First-principles data

- HfInPd₂ (space group P4/mmm), +1.6% isotropic strain within the (001) plane: HSE06 hybrid DFT lowest Γ-point phonon frequency excluding acoustic modes (imaginary reported as negative) 79.94 1/cm
- O₁₂Ti₂W₃ (space group Pbcn): DFT (PBEsol) lowest Γ-point phonon frequency excluding acoustic modes (imaginary reported as negative) 45.45 1/cm
- NpP (space group P6₃/mmc): r2SCAN meta-GGA (remark: doubtful: it relaxed to a cell whose proportions differ from the given one's by over 8%) lowest Γ-point phonon frequency excluding acoustic modes (imaginary reported as negative) 62.02 1/cm
- AlHg₂LiSe₄ (space group I-4): WC lowest Γ-point phonon frequency excluding acoustic modes (imaginary reported as negative) 24.81 1/cm
- RhSn₂ (space group Fm-3m): PET-OMat-S (machine-learned potential) lowest Γ-point phonon frequency excluding acoustic modes (imaginary reported as negative) 131.9 1/cm
- ClF₃PdTl₂ (space group Amm2): DFT (PBEsol) lowest Γ-point phonon frequency excluding acoustic modes (imaginary reported as negative) 25.56 1/cm
- AlAu₂Zr (space group P6₃/mmc): EAM (force field) lowest Γ-point phonon frequency excluding acoustic modes (imaginary reported as negative) 39.95 1/cm
- FLi₃O₄S (space group P-43m): SevenNet-l3i5 (machine-learned potential) lowest Γ-point phonon frequency excluding acoustic modes (imaginary reported as negative) -169.3 1/cm
- Ir4N (space group Pm-3m): MACE-MPA-0 (machine-learned potential) lowest Γ-point phonon frequency excluding acoustic modes (imaginary reported as negative) -71.27 1/cm
- Co₄Fe₄Mn (space group I4/mmm): r2SCAN meta-GGA (remark: doubtful: it relaxed to a cell whose proportions differ from the given one's by over 8%) lowest Γ-point phonon frequency excluding acoustic modes (imaginary reported as negative) 47.34 1/cm
- AlFePt (space group P6₃/mmc): MACE-MPA-0 (machine-learned potential) lowest Γ-point phonon frequency excluding acoustic modes (imaginary reported as negative) -62.43 1/cm
- H-type La₂O₇Si₂ (space group P-1): DFT (PBEsol) lowest Γ-point phonon frequency excluding acoustic modes (imaginary reported as negative) 47.92 1/cm, direction-averaged optical dielectric constant 3.760, isotropically averaged refractive index n(λ → ∞) 1.939 [experiment: La2O7Si2 (phase not stated): refractive index 1.752 (at 589 nm, least principal value)]
- KLuTe₂ (space group R-3m): BEEF-vdW lowest Γ-point phonon frequency excluding acoustic modes (imaginary reported as negative) 88.66 1/cm
- C₂H₈N₄O₃ (space group P2₁/c), at a pressure of 1 GPa: r2SCAN+D3(BJ) lowest Γ-point phonon frequency excluding acoustic modes (imaginary reported as negative) 58.22 1/cm
- CHf₆N₂ (space group P-31m): DFT (PBEsol) lowest Γ-point phonon frequency excluding acoustic modes (imaginary reported as negative) 110.5 1/cm
- Ni₄RhTa (space group F-43m): PET-OMat-S (machine-learned potential) lowest Γ-point phonon frequency excluding acoustic modes (imaginary reported as negative) 109.2 1/cm
- Fe₅MnPt₆ (space group Cmmm): PET-OMat-S (machine-learned potential) lowest Γ-point phonon frequency excluding acoustic modes (imaginary reported as negative) 71.24 1/cm
- CaCoNi₃O₈ (space group R-3m): r2SCAN meta-GGA lowest Γ-point phonon frequency excluding acoustic modes (imaginary reported as negative) -460.9 1/cm
- BiGd₄S₄Sb (space group P4/mmm): r2SCAN meta-GGA lowest Γ-point phonon frequency excluding acoustic modes (imaginary reported as negative) -25.07 1/cm
- Au₅Co₂Si (space group Pbam): PET-OMat-S (machine-learned potential) lowest Γ-point phonon frequency excluding acoustic modes (imaginary reported as negative) 18.87 1/cm
- Pb4MgS3Se2 (space group I4mm): PET-OMat-S (machine-learned potential) lowest Γ-point phonon frequency excluding acoustic modes (imaginary reported as negative) -59.07 1/cm
- GeHfO₄ (space group Cmmm): MACE-MPA-0 (machine-learned potential) lowest Γ-point phonon frequency excluding acoustic modes (imaginary reported as negative) 134.4 1/cm
- AgAl₃InRu₂ (space group Amm2): PET-OMAD-S (machine-learned potential) lowest Γ-point phonon frequency excluding acoustic modes (imaginary reported as negative) 33.46 1/cm
- Co2Ag3Al3 (space group P4/mmm): PET-OMat-S (machine-learned potential) lowest Γ-point phonon frequency excluding acoustic modes (imaginary reported as negative) 67.99 1/cm
- PtRu (space group P4/mmm), under +3.38% shear between [001] and [100]: DFT (PBEsol) lowest Γ-point phonon frequency excluding acoustic modes (imaginary reported as negative) 154.0 1/cm
- Pd3Ni3Ge2Si2 (space group Cm): PET-OMat-S (machine-learned potential) lowest Γ-point phonon frequency excluding acoustic modes (imaginary reported as negative) 49.18 1/cm
- Au₂InSb (space group P4/mmm): DFT (PBEsol) lowest Γ-point phonon frequency excluding acoustic modes (imaginary reported as negative) 21.59 1/cm
- MnNiO₈Se₂ (space group P-3m1): HSE12s (remark: not the ground state) lowest Γ-point phonon frequency excluding acoustic modes (imaginary reported as negative) 57.53 1/cm
- CdRh₂Se₄ (space group C2/m): SevenNet-l3i5 (machine-learned potential) lowest Γ-point phonon frequency excluding acoustic modes (imaginary reported as negative) 41.73 1/cm
- ordered Cd₀.₆Zn₀.₄S₀.₂Te₀.₈ (space group Cm): Stillinger-Weber (force field) lowest Γ-point phonon frequency excluding acoustic modes (imaginary reported as negative) 57.53 1/cm
- Li₃N (space group P6/mmm), -1% isotropic strain within the (0001) plane: DFT (PBEsol) lowest Γ-point phonon frequency excluding acoustic modes (imaginary reported as negative) -103.0 1/cm, direction-averaged optical dielectric constant 5.947, isotropically averaged refractive index n(λ → ∞) 2.439 [experiment: unstrained Li3N (P6/mmm): refractive index 2.12 (at 589 nm)]
- AlHfSc (space group P6₃/mmc): MACE-MPA-0 (machine-learned potential) lowest Γ-point phonon frequency excluding acoustic modes (imaginary reported as negative) 70.56 1/cm